DFT results

At the r²SCAN+rVV10 shifted to the HSE06 gap level, Pb4SBr6 [Cm] shows a refractive index at 589 nm nearly normal to the ab plane of 2.55, a refractive index at 589 nm for light polarized at 4° to a of 2.59 and a refractive index along the b axis at 589 nm of 2.62.

At the r²SCAN shifted to the HSE06 gap level, Sc2(CN2)3 [R-3c] shows a n(E ⊥ c) at 589 nm of 1.82 and a refractive index for 589 nm light polarised parallel to the c-axis of 2.63.

According to r²SCAN+rVV10 shifted to the HSE06 gap, barium lead telluride (BaPb2Te3) [Immm] has a refractive index along the a axis at 589 nm of 4.76, a refractive index along the b axis at 589 nm of 6.15 and a refractive index for 589 nm light polarised parallel to the c-axis of 4.53.

At the r²SCAN+rVV10 shifted to the HSE06 gap level, C20H16N4O16Pr2 [P-1] shows an index of refraction at 40° to the b-axis for a wavelength of 589 nm of 1.62, a refractive index at 589 nm for light polarized at 24° to a of 1.87 and a refractive index n for 589 nm light polarised at 26° to the c axis of 2.02.

According to r²SCAN shifted to the HSE06 gap, cesium calcium plutonium oxide (Cs2CaPu3O12) [P-1] has a refractive index n for 589 nm light polarised at 35° to the c axis of 2.07, a refractive index n for 589 nm light polarised at 56° to the c axis of 2.19 and an index of refraction at 52° to the b-axis for a wavelength of 589 nm of 2.37.

According to r²SCAN+rVV10 shifted to the HSE06 gap, rubidium strontium arsenide (RbSrAs) [P4/nmm] has a n(E ⊥ c) at 589 nm of 2.92 and a refractive index for 589 nm light polarised parallel to the c-axis of 2.82.

At the r²SCAN shifted to the HSE06 gap level, BaCeBS4 [P2_1/m] shows a refractive index n for 589 nm light polarised at 54° to the c axis of 2.22, a refractive index along the b axis at 589 nm of 2.23 and a refractive index at 589 nm for light polarized at 35° to a of 2.27.

According to r²SCAN+rVV10 shifted to the HSE06 gap, Hg3(SeO4)(TeO3)2 [P2_1] has a refractive index at 589 nm for light polarized almost perpendicular to the bc plane of 2.11, a refractive index along the b axis at 589 nm of 2.22 and a refractive index n for 589 nm light polarised at 6° to the c axis of 2.24.